Calculated properties

DFT-r2SCAN predicts that the (110) surface of Sr2SnO4 (P42/ncm) has a surface energy of 1.09 J/m^2.
DFT-r2SCAN gives the (121) facet of tetragonal Ni4Al (I4/m, no. 87) a surface energy of 2.01 J/m^2.
r2SCAN+rVV10 gives the (130) facet of orthorhombic Y4HgSe2 (Cmcm, no. 63) a surface energy of 0.94 J/m^2.
DFT-r2SCAN predicts that the (021) facet of orthorhombic ScCoAl (Cmcm, no. 63) has a surface energy of 1.81 J/m^2.
r2SCAN+rVV10 predicts that the (10-2) facet of monoclinic ordered Sb2Se1.5S1.5 (P21/m, no. 11) has a surface energy of 0.29 J/m^2.
DFT-r2SCAN gives the (10-10) facet of trigonal Ti3VGa2N2 (P3m1, no. 156) a surface energy of 1.71 J/m^2.
r2SCAN+rVV10 gives the (120) surface of orthorhombic MgSiN2 (Pna21) a surface energy of 2.49 J/m^2.
DFT-r2SCAN gives the (211) facet of orthorhombic MnFeCo6 (Amm2, no. 38) a surface energy of 2.63 J/m^2.
DFT-r2SCAN gives the (10-14) facet of rhombohedral Fe6Co (R-3m, no. 166) a surface energy of 2.72 J/m^2.
DFT-r2SCAN predicts that the (11-22) surface of La12Ag3CuGe4S28 (P3) has a surface energy of 0.70 J/m^2.
DFT-r2SCAN gives the (20-23) facet of hexagonal Sc2Fe3Si (P63/mmc, no. 194) a surface energy of 2.10 J/m^2.
r2SCAN+rVV10 gives the (100) facet of monoclinic TlHP2O7 (P21/c, no. 14) a surface energy of 0.58 J/m^2.
r2SCAN+rVV10 gives the (0001) facet of trigonal ordered In0.5Ga0.5Se0.5S0.5 (P-3m1, no. 164) a surface energy of 0.13 J/m^2.
r2SCAN+rVV10 predicts that the (010) facet of orthorhombic PbGeS2 (Pmc21, no. 26) has a surface energy of 0.50 J/m^2.
DFT-r2SCAN gives the (110) facet of half-Heusler LiGaSn (F-43m, no. 216) a surface energy of 0.81 J/m^2.
DFT-r2SCAN predicts that the (01-12) facet of trigonal Sc3SbSe2 (P-3m1, no. 164) has a surface energy of 0.49 J/m^2.
DFT-r2SCAN predicts that the (011) facet of telluropalladinite (Pd9Te4) has a surface energy of 0.82 J/m^2.
DFT-r2SCAN gives the (001) facet of orthorhombic Ca2Ga3 (Immm, no. 71) a surface energy of 0.86 J/m^2.
r2SCAN+U gives the (110) facet of orthorhombic Ni5HfO4(BO3)2 (Pnma, no. 62) a surface energy of 1.20 J/m^2.
DFT-r2SCAN gives the (10-10) facet of hexagonal V3GaC2 (P63/mmc, no. 194) a surface energy of 2.02 J/m^2.
DFT-r2SCAN gives the (111) surface of Ta4NiB (P4/nbm) (no spin) a surface energy of 2.90 J/m^2.
DFT-r2SCAN predicts that the (210) facet of cubic Ba2CaSeO6 (Fm-3m, no. 225) has a surface energy of 1.13 J/m^2.
DFT-r2SCAN gives the (160) facet of orthorhombic ordered Mg0.25Zn0.75O (Pmc21, no. 26) a surface energy of 1.26 J/m^2.
r2SCAN+rVV10 predicts that the (001) surface of HfZrC2 (P4/mmm) has a surface energy of 2.07 J/m^2.